DFT results

NiC2N2SeS [Cm] | rVV10 | Poisson's ratio ν_H in the Hill approximation 0.303
tetragonal ZnRh2NiC [P4/mmm] | DFT (r2SCAN) | ρ_calc 9.480 g/cm3 | ⟨d_NN⟩ 2.093 Å | unit-cell parameter a 4.015 Å | unit-cell parameter c 3.716 Å | avg. NN distance at the Zn site (12 neighbors) 2.770 Å
orthorhombic TaNb5As2P4 [Imm2], (001) in-plane biaxial strain of -2% | hybrid DFT (HSE06) | theoretical band gap E_g 0.00 eV
tetragonal TaTiW3 [I4mm] | DFT-PBEsol | lowest q = 0 optical phonon frequency ν_opt (minus sign if imaginary) 92.39 1/cm | phonon-limited basal-plane resistivity at 300 K 9.238 uOhm cm | phonon-limited resistivity along the c axis at 300 K 16.36 uOhm cm | electron-phonon coupling parameter 0.479 | electron MFP at 300 K 7.060 nm
rhombohedral LiScSn2O6 [R3] | DFT (r2SCAN) | static dielectric constant 13.7
triclinic Tl2SiSe3 [P-1] | hybrid DFT (HSE06) | lowest q = 0 optical phonon frequency ν_opt (minus sign if imaginary) 22.90 1/cm
trigonal Sc2CdGa3 [P3m1] | DFT-PBEsol | elastic tensor component C33 132.3 GPa | elastic tensor component C44 67.40 GPa | isotropically averaged Drude plasma energy 3.251 eV | unscreened plasma energy in the basal plane 3.711 eV | c-axis Drude plasma frequency 2.040 eV | ⟨ρλ⟩ (orientational average) 21.03 10⁻¹⁶ Ω m²
Pb3Te4 [R-3m] | r2SCAN+rVV10 (remark: without LO-TO splitting) | highest Γ-point phonon frequency 118 1/cm